Crystal  Symmetry  Case  Functional  Remark  Calculated band gap [eV]
CrTi₄  I4/m  (001)-plane biaxial strain: +3%, cell clamped out of plane  r²SCAN  -  0.00
AuZnSr₃Ba  Pmm2  -  HSE06  doubtful: it relaxed to a cell whose proportions differ from the given one's by over 8%  0.00